First-principles data

a learned potential run on Hf₂AlC MAX phase, pair: Al Hf finished: lowest two-atom swap energy from a machine-learned potential (MLIP-relaxed cells, no DFT relaxation) = 3.51 eV, energy above the parent crystal of the most favorable other chemical ordering, from a machine-learning interatomic potential in cells optimized by it and not by DFT (smallest cells, or any if clearly below the parent) = 277 meV atom⁻¹
a learned potential run on Ag7Cd (Fm-3m) finished: lowest two-atom swap energy from a machine-learned potential (MLIP-relaxed cells, no DFT relaxation) = 0.01 eV, energy above the parent crystal of the most favorable other chemical ordering, from a machine-learning interatomic potential in cells optimized by it and not by DFT (smallest cells, or any if clearly below the parent) = 0.0 meV atom⁻¹
a learned potential run on Al₂BiAs (aluminum bismuth arsenide) (I4̄2d, tetragonal), pair: As Bi finished: lowest two-atom swap energy from a machine-learned potential (MLIP-relaxed cells, no DFT relaxation) = 0.20 eV, energy above the parent crystal of the most favorable other chemical ordering, from a machine-learning interatomic potential in cells optimized by it and not by DFT (smallest cells, or any if clearly below the parent) = 9 meV atom⁻¹
a learned potential run on Mg₂InSbO₆ (R3, rhombohedral), pair: In Mg finished: lowest two-atom swap energy from a machine-learned potential (MLIP-relaxed cells, no DFT relaxation) = 0.37 eV, energy above the parent crystal of the most favorable other chemical ordering, from a machine-learning interatomic potential in cells optimized by it and not by DFT (smallest cells, or any if clearly below the parent) = 6 meV atom⁻¹